First-principles data

Co, (0001) surface slab, about 10 Å thick, with Fe for the outermost Co; GGA-PBEsol; density of states N(E) averaged over approximately EF ± 0.2 eV: 1.137 states/eV per atom; spin polarization around the Fermi energy: -46.32 %; largest local magnetic moment (spin contribution): 2.292 μB
(010) orthorhombic Br1 N3 Pb1 surface in Pnma, 8.4 Å film; HISS (remark: doubtful: it includes the strain energy of another functional's geometry); E_surf: 0.10 J/m²